Computed values

hydroxylated wurtzite ZnO(0001), with 5.6 bridging OH per nm², surface Zn atom (bonded to 3 O, and to Cl of the adsorbate; 1.3 Å below the adsorbate-free surface's top heavy atom) beside the adsorbed product of the step O-H* + GaCl3 → O-GaCl2* + HCl, coverage 0.92 per nm² | r2SCAN on r2SCAN+rVV10 geometries (remark: the slab has an unscreened polarization field; the product may have lower forms) | ground-state q$_{Bader}$(Zn): 1.25 e | Zn Bader charge (core-hole state, incl. hole charge): 1.82 e